Task: estimate the r²SCAN+rVV10 result for a surface Si atom (bonded to 3 Si, and to S of the adsorbate; 0.4 Å below the adsorbate-free surface's top heavy atom) beside reacted SF6 (split into F3S (on Si) and 3 × F (on Si)) on p(2×2) asymmetric-dimer reconstruction of clean Si(100) (θ = 0.85 nm⁻²) (remark: other products may be lower).
Answer: shortest bond length Si-Si 2.34 Å, longest bond length Si-Si 2.42 Å and bond length Si-S (to the adsorbate) 2.26 Å

Q: What does r²SCAN+rVV10 give for a surface Si atom (bonded to 2 Si and 4 Ti, and to Pt of the adsorbate; level with the adsorbate-free surface's top heavy atom; one of 2 alike) beside reacted Pt(MeCp)Me3 (split into C3H9Pt (on Si and Ti) and C6H7 (on Ti)) on bare C54-phase TiSi2(001) (θ = 0.64 nm⁻²) (remark: the thin slab distorts; the surface is metastable, as it has a lower form; other products may be lower)?
A: The shortest bond length Si-Si is 2.48 Å, the longest bond length Si-Si is 2.60 Å, the shortest bond length Si-Ti is 2.55 Å, the longest bond length Si-Ti is 2.87 Å and the bond length Si-Pt (to the adsorbate) is 2.47 Å.